Calculated properties

## hydroxylated α-cristobalite SiO2(101) with 4.9 single silanols per nm², reaction O-SiH(NMe2)2* + H → O-Si(NMe2)2* + H2 (hydrogen abstraction by a radical; following O-H* + SiH(NMe2)3 → O-SiH(NMe2)2* + HNMe2; the grafted Si is bonded to one O of the surface), 1.63 nm² cell
rev-vdW-DF2//r2SCAN+rVV10 results
remark: not checked against measurements
adsorption energy before reaction, E(adsorbed) − E(separated): -0.06 eV
E(separated products) − E(separated reactants): -0.68 eV
reaction energy from separated reactants to adsorbed products, before desorption: -0.73 eV
energy of desorption of the gaseous product: 0.05 eV

## chlorine-terminated Si(001)-2×1 surface, in-plane strain +3.0% (positive = tensile), reaction H2(g) + Cl* → H* + HCl(g) (exchange with a surface group; the two bonds swap partners) at a surface Si atom, 2.51 nm² cell
ωB97M-V//r2SCAN+rVV10 results
remark: not checked against measurements
adsorption energy before reaction, E(adsorbed) − E(separated): -0.04 eV
E(separated products) − E(separated reactants): 0.74 eV
reaction energy from separated reactants to adsorbed products, before desorption: 0.60 eV
energy of desorption of the gaseous product: 0.14 eV

## otherwise H-covered Ge(001)-2×1, reaction SnH4(g) → SnH3* + H* (dissociative adsorption) at the two atoms of one dimer (bare Ge and bare Ge), 2.56 nm² cell
HSE06-D3(BJ)//r2SCAN+rVV10 with a ωB97M-V cluster correction results
remark: not checked against measurements
adsorption energy before reaction, E(adsorbed) − E(separated): -0.64 eV
product energy referenced to the separated reactants: -2.17 eV

## clean, fully strained Si0.5Ge0.5(001)-2×1, lattice-matched in plane to Si (strain −2.0%), reaction AsH3(g) → AsH2* + H* (dissociative adsorption; AsH2 goes to the Ge atom and H to the Si atom) at the two atoms of one dimer (bare Si and bare Ge), 2.36 nm² cell
r2SCAN+rVV10 results
remark: not checked against measurements; one random arrangement of the alloy; the adsorbed state is at another site
adsorption energy before reaction, E(adsorbed) − E(separated): -1.08 eV